Simulation summary

Formula, Space group, Case, Theory, Remark, Result
an S vacancy near the interface of amorphous HfO2 on monolayer MoS2, -, "1.5 Å into the monolayer MoS2 from interface 1, at a site bonded to 3 Mo, Fermi level at the VBM of monolayer MoS2, against orthorhombic S8", HISS, one site in one model; not checked against measurements, formation energy (charge +1) 2.98 eV; formation energy (charge 0) 3.19 eV; formation energy (charge -2) 6.29 eV
quartz-type GeO2, -, "(V_{O}–V_{O}) defect complex, charge 0, atom: O with 2 Ge at 1.74 to 1.77 Å, 2.8 Å from the defect", r²SCAN, the vacancy's electrons may be shared out unevenly, Bader charge of O (ground state) -1.27 e; change in the Bader charge of O (from the perfect crystal) -0.01 e
single aluminum vacancy near the interface of fully strained Al0.25Ga0.75N on (0001)-oriented GaN, -, "interface 1 (Ga-polar (0001) GaN vs Al0.25Ga0.75N), 1.6 Å into Al0.25Ga0.75N, 4 N nearest neighbours", HSE06, one site in one model; this method missed its lab check, isotropic N-14 hyperfine coupling of the atom with the most spin (charge state 0) 12.7 MHz
"Be-substituted InAlP2 (P-4m2, 12.5% of the In sublattice, dopant concentration 1.4×10²¹ cm⁻³)", -, "atomically ordered alloy, neutral dopants on a regular lattice, r2SCAN cell of the dopant-free crystal, SOC off", LAK on r²SCAN geometries, not checked against measurements, "band velocity relative to the undoped band's (corrected for the array's band folding, at the Fermi surface) 1.01; spectral weight kept by the unfolded band (at the Fermi surface) 96 %; share of the band on Be (at the Fermi surface) 1.4 %; share of the band on the replaced atom before doping (at the Fermi surface) 2.2 %"
"free-standing TiO2 in the rutile structure (P42/mnm, (110) slab, thickness = 6 cation layers)", -, "2x1 cell, bare film, Dy-doped at 2 Ti sites with 1 O vacancy, cell area 38 Å², dopants in the 2nd cation layer", one-shot HSE06 on r²SCAN+rVV10 orbitals and geometries, the same calculation in r2SCAN+rVV10 missed its lab check, segregation energy from the film's middle (negative if favorable) -0.258 eV per Dy
"hydroxylated monoclinic HfO2(-111), with 2.3 terminal OH, 2.3 bridging OH and 2.3 H2O per nm²", -, "N atom (in C12H33HfN4; bonded to 2 C and Hf, and to Hf of the surface) of reacted Hf(NEtMe)4 (turned into C12H33HfN4 (with H from the slab, on Hf and O)), coverage 0.76 per nm²", r²SCAN+rVV10, other products may be lower, shortest bond length N-C 1.48 Å; longest bond length N-C 1.49 Å; bond length N-Hf 2.30 Å; bond length N-Hf (to the surface) 2.53 Å; height above the adsorbate-free surface's top heavy atom 0.6 Å
m-ZrO2, -, "point defect As_{O}, O site in a shell of 3 Zr, mean radius 2.09 Å, charge states +7 and +6 with net moments of 0 μB and 1 μB respectively", DD-r²SCAN, it has rearranged away from the named sites; one charge is never the lowest (negative U); an unsure charge correction; such values missed their lab check, "relaxation energy (charge +7, from the geometry of charge +6) 2.32 eV; relaxation energy (charge +6, from the geometry of charge +7) 2.16 eV"
a single Mn adatom at a B step (with a triangular microfacet) of Ir(111), -, -, transition-state theory on r²SCAN+rVV10, this method missed its lab check on barriers, rate per path of descending the step by a hop (25 °C) 88000 s⁻¹; rate per path of descending the step by a hop (100 °C) 2.8e+06 s⁻¹; rate per path of descending the step by a hop (250 °C) 1.4e+08 s⁻¹; rate per path of descending the step by a hop (400 °C) 1.3e+09 s⁻¹
macedonite (PbTiO3), -, point defect Sr_{Ti}, HSE06, the host's gap is unsure, transition level above valence band (0/-2) 0.33 eV; transition level below conduction band (0/-2) 2.78 eV
amorphous In-Ga-Zn oxide (In:Ga:Zn = 3:2:1), -, "Ga atom (bonded to 4 O; 3.72 Å from the defect) at an O vacancy holding one H (charge -1; as H on metal; the missing O was bonded to 1 In, 1 Ga and 2 Zn; nearest metals Ga at 1.8 Å, Zn at 2.1 Å, In at 2.4 Å, Zn at 2.7 Å and Ga at 3.2 Å)", r²SCAN, "not checked against measurements; a learned potential made the glass; it may ionize in a larger cell; metals trap two of the electrons, and in HSE06 such forms are almost never as stable as charge +1; without the cell's charged background, about 0.2 eV higher per unit of positive charge; with the core hole its sign may differ", initial-state Ga 1s binding-energy shift (relative to its element's mean in the defect-free film) 0.32 eV; initial-state Ga 1s binding-energy shift (relative to the same atom without the defect) 0.05 eV
the reaction Ti(N(CH3)2)2Cl2* → Ti(CH3NCH2)(N(CH3)2)Cl2* + H* on Si-terminated C54-TiSi2(111) precovered with 7.3 CH3 per nm², -, 1.36 nm² cell, rev-vdW-DF2, this method missed its lab check on clean surfaces' barriers; the surface itself rearranges; the layer rearranges into a lower form than its reference; an adsorbed state may be short-lived; the layer has a lower arrangement that the search missed; counts from the reactant's rearranged layer; may include a further rebuilding of the surface, activation barrier from the adsorbed reactant 1.49 eV
"elementary step SiH2Cl2* → SiHCl2* + H* on the F-precovered (10.2 per nm²) Si-terminated IrSi(011) surface, axes b < a < c", -, slab area 1.57 × 10⁻¹⁴ cm² per cell, optB88-vdW//rev-vdW-DF2, the same calculation in rev-vdW-DF2 missed its lab check on clean surfaces' barriers; the layer has a lower arrangement that the search missed; the surface itself rearranges; counts from the reactant's rearranged layer; the search may have missed a lower arrangement of the layer; may include a further rebuilding of the surface; it binds differently on the clean surface, "energy of the transition state less that on the clean surface, both relative to the gas 0.72 eV"
OH-terminated α-cristobalite SiO2(101) with 4.9 single Si-OH groups per nm², -, "band of the Si-O stretch of OH bonded to Si (one mode per cell) at the reacting site after the step O-MoCl4* + H2S → O-MoCl3(SH)* + HCl (earlier: MoCl5 binds at O-H and loses Cl as HCl), computational cell 1.6 nm² in area", PBEsol, the product may have lower forms, mean length of the stretching bonds 1.640 Å
amorphous InGaZnO4 of low density (5.24 g/cm³), -, "O atom (bonded to 2 In and 2 Zn; 3.36 Å from the defect) at an O vacancy with one H 2.5 Å away (charge -1; as H on metal; the missing O was bonded to 2 In and 2 Zn; the metals nearest to the vacant site are In at 1.7 Å, Zn at 1.8 Å, In at 2.1 Å, Zn at 2.3 Å and Ga at 3.4 Å)", HSE06 on r²SCAN geometries, "such values missed their lab check; a learned potential made the glass; it may ionize in a larger cell; metals trap two of the electrons, and in HSE06 such forms are almost never as stable as charge +1", quadrupole coupling C_Q of ¹⁷O 2.17 MHz
B3-type AlN with cation-site occupancies of 2.08% Li and 4.17% Si, -, "fully relaxed Al45Si2LiN48 supercell, one special quasi-random structure", LDA, not checked against measurements, lattice constant a 4.337 Å
ordered Hf0.5Zr0.5O2, Pc, "(Al_{Hf}–Ti_{Hf}) defect complex, polar orthorhombic phase, Hf and Zr in alternate (001) planes, charge -2, spin 1/2, about C1 symmetry, nucleus: Zr with 7 O at 2.05 to 2.24 Å, 3.39 Å from the atom with the most spin", r²SCAN on HSE06 geometries, hardly checked against measurements for such a metal; the isotropic part lacks core polarization; in a test radical the isotropic part was over 25% off the all-electron value, axial ⁹¹Zr hyperfine coupling b (A∥ = a + 2b) 0.34 MHz
Al0.25Ga0.75N with Si3N4 films on its polar faces, -, N atom (bonded to 4 Si at 1.75 to 1.99 Å; 2.8 Å from the defect's centre; 4.2 Å into the amorphous Si3N4 from the interface at the N face (000-1) of Al0.25Ga0.75N) at interstitial H (charge +1; 4.7 Å into the amorphous Si3N4 from the interface at the N face (000-1) of Al0.25Ga0.75N) in a stack, HSE06 ΔSCF, atoms' shifts narrowly missed their lab check; one small model of the interface; includes this model's interface dipole, core-level N 1s binding-energy shift (relative to the mean line inside the Al0.25Ga0.75N without the defect) 1.96 eV
MgO, Fm-3m, "Al on Mg's site next to a vacancy of Mg, charge +1, spin 1, about C2v symmetry, nucleus: Mg with 6 O at 2.01 to 2.23 Å, 2.23 Å from the atom with the most spin, mean of 2 alike", DD-PBE0 on HSE06 geometries, the isotropic part lacks core polarization, isotropic ²⁵Mg hyperfine coupling a 2.50 MHz; axial ²⁵Mg hyperfine coupling b (A∥ = a + 2b) -0.48 MHz
"HCOOH* → COOH* + H* step on ruthenium(0001) carrying 3.1 preadsorbed N,N'-dimethylacetamidinate (Me-amd) ligands per nm²", -, "1.59 nm² cell, Me-amd: N,N'-dimethylacetamidinate", rev-vdW-DF2, -, C-H distance in the transition state (breaking bond) 1.35 Å; magnitude of the transition state's imaginary frequency (rigid slab) 202 cm-1; net Bader charge on the adsorbate in the transition state -0.61 e; zero-point correction to the forward barrier -0.11 eV
substitutional nitrogen (N_O) with additional hydrogen near the a-Al2O3/a-InGaZnO4 heterointerface, -, 0.6 Å into the a-InGaZnO4 from interface 2, r²SCAN, one site in one model; one charge is only metastable; the glass itself may hold the carrier; the passivant doesn't stay bonded at the defect; includes a wider rearrangement of the stack; an unsure charge correction; the same calculation in HSE06 missed its lab check, transition level above valence band of amorphous InGaZnO4 (+3/+2) -0.01 eV
4H-SiC, P63mc, "Si on C's site next to Ti on Si's site, 4H polytype, charge +1, spin 1/2, on the quasi-cubic site of C and the quasi-cubic site of Si, about C3v symmetry, nucleus: Ti with 4 C at 1.97 to 2.16 Å and 4 Si at 2.49 to 2.57 Å, part of the defect, 2.49 Å from the atom with the most spin", PBEsol on HSE06 geometries, "transition-metal guests' couplings missed their lab check; the orbital term is left out, and may be large", axial ⁴⁷Ti hyperfine coupling b (A∥ = a + 2b) -5.03 MHz
"NbN(100) from a bare start, with 2.6 N per nm² substituted, each by 3 F", -, "reaction N(surface) + 3 HF(g) → 3 F(surface) + NH3(g), periodic surface cell, 0.78 nm² in area", rev-vdW-DF2//r²SCAN+rVV10, not checked against measurements, mean reaction energy (from zero up to this coverage) -3.14 eV; mean reaction energy (from 1.3 per nm² up to this coverage) -2.81 eV
Ir in place of one Ti atom 3.8 Å below the Si/Ti-terminated Ti5Si3(0001) surface, -, -, r²SCAN+rVV10 on rescaled rev-vdW-DF2 geometries, the same calculation in rev-vdW-DF2 missed its lab check on pure metals; the slab may have a lower magnetic state, "substitution energy (Ir taken from solid Ir, Ti returned to solid Ti) -0.27 eV"
a-GaZnO (Ga:Zn = 1:2), -, "O atom (bonded to 3 Ga; 3.97 Å from the defect) at interstitial H (charge +1; as a hydroxyl; nearest metals Ga at 2.5 Å, Zn at 2.5 Å, Zn at 2.8 Å, Ga at 3.0 Å and Zn at 3.3 Å)", r²SCAN, such values missed their lab check; a learned potential made the glass; includes a lasting rearrangement of the glass, quadrupole coupling C_Q of ¹⁷O 6.33 MHz; field-gradient asymmetry η 0.32
WOF4* on Si-terminated tetragonal WSi2(112) with W* preadsorbed at 18.5 nm⁻², -, slab area 1.24 × 10⁻¹⁴ cm² per cell, optB88-vdW//rev-vdW-DF2, the same calculation in rev-vdW-DF2 missed its lab check on clean surfaces; an adsorbed state may be short-lived; it may split as it lands; the layer is metastable, adsorption energy (negative if bound) -5.48 eV
transition state of the gas-phase oxygen transfer Rh(hfac)(CO) + N2O → RhO(hfac)(CO) + N2, -, singlet path; hfac: hexafluoroacetylacetonate, ωB97X-D3(BJ), -, N-O distance (breaking bond) 1.59 Å; N-O Mayer bond order (breaking bond) 0.56; Rh-O distance (forming bond) 1.88 Å; Rh-O Mayer bond order (forming bond) 0.93
the gas-phase dissociative electron attachment e⁻ + InMe2(iBu) → InMe2 + iBu⁻, -, -, CCSD(T)//ωB97X-D3(BJ), not checked against measurements, thermochemical threshold energy at 0 K 2.54 eV
"free-standing TiO2 in the rutile structure (P42/mnm, (110) slab, thickness = 6 cation layers)", -, "2x1 cell, bare film, Sm-doped at 2 Ti sites with 1 O vacancy, cell area 38 Å², dopants in the 2nd cation layer", PBEsol on r²SCAN+rVV10 geometries, not checked against measurements, solution energy (taking up bixbyite Sm2O3 and giving off rutile TiO2) 0.324 eV per Sm; change on doping in the vacuum-level step (face near the dopants minus far face) 0.31 eV
a-GaZnO (Ga:Zn = 2:1), -, "O atom (bonded to 2 Ga and 2 Zn; 2.20 Å from the defect) at an O vacancy with one H 3.4 Å away (charge +1; as H on metal; the missing O was bonded to 2 Ga and 1 Zn; the metals nearest to the vacant site are Ga at 1.7 Å, Ga at 2.0 Å, Zn at 2.1 Å, Ga at 3.3 Å and Zn at 3.4 Å)", r²SCAN, such values missed their lab check; a learned potential made the glass, quadrupole coupling C_Q of ¹⁷O 2.59 MHz; field-gradient asymmetry η 0.39
alpha-Al₂O₃, -, "bismuth-on-aluminum substitution, net spin 1 μB at charge +1 and 0 μB at charge 0", r²SCAN + one-dimensional multiphonon theory with HSE06 coupling, "such values missed their lab check badly, and real capture can be far faster", direct multiphonon capture cross-section at 300 K (hole capture at charge 0) 1.7e-17 cm²
RuF5 adsorbed on Ru/Si-terminated CsCl-type RuSi(110) precovered with 7.2 CH3 per nm², -, slab area 0.97 × 10⁻¹⁴ cm² per cell, optB88-vdW//rev-vdW-DF2, "the same calculation in rev-vdW-DF2 missed its lab check on clean surfaces; the surface itself rearranges; the layer rearranges into a higher form than its reference, and a lower one may exist; an adsorbed state may be short-lived", change in adsorption energy from the clean surface (positive if weaker) 1.72 eV
a-As2Se3, -, "one He atom, at the bottleneck of one simulation cell, centered 2.15 Å from the nearest atom of the unperturbed glass, shortest guest–host contact He···Se 2.62 Å", transition-state theory on r²SCAN+rVV10, "not checked against measurements; a learned potential made the glass; the top is approximate, as no saddle converged; uncertain by an order of magnitude or more; a real film may be far more permeable", "log10 of the permeability in mol/(m s Pa) (that cell's, dilute gas, 25 °C) -21.9; log10 of the permeability in mol/(m s Pa) (that cell's, dilute gas, 200 °C) -18.7; log10 of the permeability in mol/(m s Pa) (that cell's, dilute gas, 400 °C) -17.0"